Calculated properties

Li₄HF₃ (space group Pm3̄m), +1.5% uniaxial deformation along [111] | r²SCAN | volume per atom: 8.0 Å³ per atom
ThPb (space group P4/mmm) | HSE (remark: doubtful: it includes the strain energy of another functional's geometry) | E_f: -0.43 eV/atom